Q: What does HSE06 give for the (001) surface of Ir2O2F3 (C2/c) (10.8 Å film)?
A: The DOS near EF (about ±0.2 eV) is 0.245 states/eV per atom.

Task: estimate the PET-OMat-S (machine-learned potential) result for Sc3RhNi2SiGe2 (Amm2).
Answer: shear modulus (VRH average) 66.60 GPa, Young's modulus E in the Hill approximation 170.4 GPa, Γ-point frequency of the computational cell's topmost phonon branch 337.5 cm^-1, mixing energy relative to Sc3RhNi2Ge3 and Sc3RhNi2Si3 in the Amm2 structure -18.50 meV atom⁻¹, ν_VRH 0.279 and isotropic aggregate VP 5.911 km s⁻¹

Task: estimate the r2SCAN result for a neutral Ti-on-Ni antisite (site 4 of 4) in Ti5Ni5Ge6 (Pm) (32-atom cell, from the pure elements).
Answer: formation enthalpy -0.7 eV

Task: estimate the PET-MAD-S 1.6 (machine-learned potential) result for the (100) surface of YIrPtSi2 (P4/nmm) (10.2 Å film).
Answer: specific surface energy 1.8 J/m^2

Task: estimate the PBEsol result for a trigonal Al4AsSb3(11-20) slab (P3m1, No. 156) (film thickness 4.3 Å).
Answer: specific surface energy 0.5 J/m^2

Q: What does r2SCAN give for a neutral indium-site vacancy in rhombohedral AuBaInZn (R3m, No. 160) (32-atom simulation cell)?
A: The mean radial displacement of the defect's first coordination shell (positive outward) is -0.052 Å and the maximum change in position of a host atom is 0.229 Å.

Task: estimate the HSE06 result for orthorhombic Cd2STe3Zn2 (Amm2, No. 38).
Answer: computed widest gap in the density of states around EF 1.198 eV and computed electronic gap between occupied and empty levels 1.198 eV

Q: What does MS2 give for spinel NiRh2S4 (remark: doubtful: it includes the strain energy of another functional's geometry)?
A: The enthalpy of formation is -0.5 eV per atom.

Q: What does LDA give for tetragonal CuGa2PS2 (I-4m2, No. 119) (remark: doubtful: the result may owe much to the strain of another method's geometry)?
A: The computed electronic band gap is 0.3 eV.

Q: What does PBEsol give for hexagonal PtTe2Ti6 (P-62m, No. 189) (remark: without LO-TO splitting)?
A: The highest Γ-point phonon frequency is 308 cm^-1.

Task: estimate the PBEsol result for phosphorus on the oxygen site in monoclinic OTi6 (C2/m, No. 12) (1 out of 4).
Answer: DOS near EF (about ±0.4 eV) 0.931 states/eV per atom

Experimentally, bulk Sc2S3 (Fddd) has a band gap of 2.8 eV.
Task: estimate the vdW-DF3-opt1 result for a (010) slab of orthorhombic scandium sesquisulfide (Sc2S3) (Fddd, No. 70) (film thickness 7.7 Å).
Answer: computed minimum direct band gap 1.149 eV

Task: estimate the r2SCAN result for tetragonal In3Zn2 (P4/mbm, No. 127).
Answer: DOS near EF (about ±0.2 eV) 0.388 states/eV per atom

Q: What does r2SCAN give for orthorhombic AsInMg2N4 (Pmn21, No. 31)?
A: The shear modulus (VRH average) is 74.92 GPa, the Young's modulus E in the Hill approximation is 191.9 GPa, the ν_VRH is 0.281, the isotropic aggregate VP is 7.167 km s⁻¹, the polycrystalline shear wave velocity is 3.958 km s⁻¹ and the θD from the mean sound velocity is 561.6 K.

In experiments on Nb3Pb (Pm-3n), the band gap is 0 eV (A15, a metal, no gap).
Task: estimate the HSEsol result for A15 Nb3Pb (Pm-3n).
Answer: computed electronic band gap 0.0 eV

Q: What does mTASK give for silver on the germanium site in chalcopyrite magnesium germanium phosphide (x_Ag = 12.5%)?
A: The net spin magnetisation per cell is 3.001 μB and the largest local spin magnetic moment μ_spin is 0.352 μB.

Q: What does r2SCAN give for Ca substituting for In in wolframite-type InVO4 (P2/c) (1 in 4)?
A: The computed widest gap in the density of states around EF is 1.790 eV and the computed electronic gap between occupied and empty levels is 0.000 eV.

Q: What does r2SCAN give for an orthorhombic AlGa2Hf2(100) slab (Fdd2, No. 43) (film thickness 4.7 Å)?
A: The specific surface energy is 1.7 J/m^2.

Task: estimate the rev-vdW-DF2 result for Pd substituting for Au in AuAg2 (Fddd) (1 in 8).
Answer: DOS near EF (about ±0.4 eV) 0.306 states/eV per atom

Q: What does r2SCAN give for a cubic MgPdZnZr(110) slab (F-43m, No. 216) (film thickness 13.7 Å)?
A: The mean distance to the closest neighbouring atom is 2.747 Å, the slab thickness between the outermost nuclei is 11.62 Å and the minimum distance between any two atoms is 2.644 Å.

Task: estimate the PBEsol result for rhombohedral Ir2MgZn6 (R-3m, No. 166).
Answer: K0 151 GPa

Q: What does PET-OMAD-S+D3(BJ) (machine-learned potential) give for triclinic Al2AsIn2Sb3 (P1, No. 1) (remark: without LO-TO splitting)?
A: The highest Γ-point phonon frequency is 327 cm^-1.

Task: estimate the r2SCAN+D3(BJ) result for orthorhombic MoS8TiV2 (Pmm2, No. 25).
Answer: DOS near EF (about ±0.4 eV) 0.376 states/eV per atom, spin polarization P close to the Fermi level 21.93 % and largest local spin magnetic moment μ_spin 0.886 μB

Task: estimate the r2SCAN+rVV10 result for a nanosheet of rhombohedral SSb2Te2 (R-3m, No. 166) (2-layer slab).
Answer: energy of cleavage 0.3 J/m^2

Q: What does r2SCAN+D3(BJ) give for a neutral Pd vacancy in Pd3AuP8 (R-3) (24-atom cell)?
A: The DOS near EF (about ±0.4 eV) is 0.315 states/eV per atom.

Task: estimate the PBEsol result for orthorhombic Ba2Br5PSr2 (Immm, No. 71) (remark: doubtful: two programs disagree under PBEsol).
Answer: atomic volume 35 Å³/atom

Task: estimate the HSE06 result for PtAu4Cu5 (P4/mmm).
Answer: DOS near EF (about ±0.2 eV) 0.246 states/eV per atom

Task: estimate the LDA result for the (10-10) surface of Ni2Sn (P63/mmc) (11.0 Å film).
Answer: DOS near EF (about ±0.2 eV) 0.731 states/eV per atom

Q: What does r2SCAN give for a neutral silicon interstitial in orthorhombic GeSi7 (Pmn21, No. 31) (32-atom simulation cell)?
A: The computed electronic gap between occupied and empty levels is 0.000 eV.

Task: estimate the LDA result for Ni substituting for Co in YTi2Co2 (I4/mmm) (1 in 10).
Answer: DOS near EF (about ±0.4 eV) 0.854 states/eV per atom

Q: What does PBEsol give for a neutral nickel-site vacancy (next to 2 Au and 10 Ni) in tetragonal AuNi8 (I4/mmm, No. 139) (27-atom simulation cell)?
A: The mean radial displacement of the defect's first coordination shell (positive outward) is -0.022 Å and the maximum change in position of a host atom is 0.125 Å.

As measured, undoped SrSnO3 (perovskite, Pnma) has an optical gap of 4.06 eV.
Q: What does HSE06 give for Ag substituting for Sr in SrSnO3 (R-3c) (25% Ag) (remark: doubtful: the cells may differ in a second way, such as a distortion that only some of them made, so their differences needn't come from the stated change)?
A: The computed widest gap in the density of states around EF is 1.744 eV, the computed electronic gap between occupied and empty levels is 1.744 eV and the largest local spin magnetic moment μ_spin is 0.379 μB.